DFT results

We ran DFT-r2SCAN on HfCoAs [Pnma] and found that its shear modulus is 101 GPa and its tensile modulus is 258 GPa.
When LuFeCo₅P₄ [Amm2] is calculated with DFT-r2SCAN, the shear modulus is 114.4 GPa and the tensile modulus is 291 GPa.
When Be₅CN₂ [P6₃mc] is calculated with DFT-r2SCAN, the shear modulus is 167 GPa and the tensile modulus is 396 GPa.
We ran DFT-r2SCAN on pyrite-type SiN₂ and found that its shear modulus is 369 GPa and its tensile modulus is 820 GPa.